DFT-HSE06 gives O₄WZn₂ (001) [C2/c] (film 6.5 angstroms in thickness) (remark: doubtful: the cells may differ in a second way, such as a distortion that only some of them made, so their differences needn't come from the stated change) a γ_surf of 0.70 J/m^2.